DFT (r2SCAN) predicts that AlCoCuNi (Pmmm) has an E_form of -0.22 eV per atom.
r2SCAN-L gives InNaSe2 (R3m, #160) an E_form of -0.94 eV per atom.
PET-OMat-S (machine-learned potential) gives Ta2ZrHfN2 (Imma, #74) an E_form of -1.17 eV per atom.
hybrid DFT (HSE06) gives La2OSeF2 (R-3m) an E_form of -3.63 eV per atom.
TM predicts that Sn2CdPbSe4 (Pmmm, #47) (remark: doubtful: it includes the strain energy of another functional's geometry) has an E_form of -0.48 eV per atom.
OFR2 gives AlCuPtAg (Pmmm, #47) an E_form of -0.36 eV per atom.
MS2 predicts that L12 Cu3Ag (Pm-3m) has an E_form of 0.08 eV per atom.
PET-OMat-S (machine-learned potential) predicts that Rb2HfCl6 (P-3m1) has an E_form of -2.17 eV per atom.
PET-OMat-S (machine-learned potential) gives SnPb2SeTe2 (Imm2, #44) an E_form of -0.42 eV per atom.
DFT (r2SCAN) gives In2Ga3N4Sb (Imm2, #44) an E_form of -0.20 eV per atom.
DFT-PBEsol predicts that GaCu2BS4 (I-42m, #121) has an E_form of -0.49 eV per atom.
r2SCAN-L gives MoPt3Se2Te6 (P3m1, #156) (remark: doubtful: it includes the strain energy of another functional's geometry) an E_form of -0.09 eV per atom.
hybrid DFT (HSE06) predicts that Zn5STe4 (R3m) (remark: doubtful: it includes the strain energy of another functional's geometry) has an E_form of -0.64 eV per atom.
hybrid DFT (HSE06) predicts that Ru5Ti (P-62m, #189) has an E_form of -0.13 eV per atom.
WC predicts that Zr4Sc2C3 (C2/m) (remark: doubtful: it includes the strain energy of another functional's geometry) has an E_form of -0.64 eV per atom.
DFT (r2SCAN) predicts that PbCdNa2S2Se2 (Fmm2, #42) has an E_form of -0.77 eV per atom.
PET-OMat-S (machine-learned potential) gives Ni3CoPd2Pt2 (C2/m, #12) an E_form of -0.04 eV per atom.
In the lab, Nb2O5 (phase not stated) shows a formation enthalpy of -455.2 kcal/mol (298 K, combustion calorimetry). SCAN+rVV10 gives Nb2O5 (niobium pentoxide) (P21/m, #11) an E_form of -2.94 eV per atom.
DFT-PBEsol gives Ga3InN3As (Cm, #8) an E_form of -0.21 eV per atom.
r2SCAN+rVV10 gives GaMn2W (Fm-3m, #225) an E_form of -0.03 eV per atom.
MACE-MPA-0 (machine-learned potential) gives Sb3AsNb4O16 (P1, #1) an E_form of -2.19 eV per atom.
DFT (LDA) predicts that SnSc2As (R-3m, #166) (remark: doubtful: it includes the strain energy of another functional's geometry) has an E_form of -1.02 eV per atom.
DFT (LDA) predicts that CsTe (Pbam, #55) has an E_form of -1.03 eV per atom.
MS0 gives K2LiBi (Cmcm) an E_form of -0.44 eV per atom.
rVV10 gives InGaSe3 (Cmc21) an E_form of -0.51 eV per atom.
SevenNet-l3i5 (machine-learned potential) predicts that LiInSe2 (lithium indium diselenide) (I41/amd, #141) has an E_form of -0.77 eV per atom.
DFT (LDA) gives In2GeS (R-3m, #166) an E_form of -0.20 eV per atom.
Experimentally, PdY (phase not stated) has a formation enthalpy of -190 kJ/mol (298 K, high temperature calorimetry). AM05 gives PdY (Cmcm, #63) an E_form of -0.86 eV per atom.
PET-OMat-S (machine-learned potential) gives Pb3SnSSe3 (Pmm2, #25) an E_form of -0.53 eV per atom.
DFT (LDA) predicts that AgAuPdLa (R3m, #160) has an E_form of -0.54 eV per atom.
DFT (LDA) predicts that ZrSrO2Te (P4mm, #99) has an E_form of -2.83 eV per atom.
DFT (LDA) predicts that Ga5AlMg2Ba2 (C222, #21) has an E_form of -0.46 eV per atom.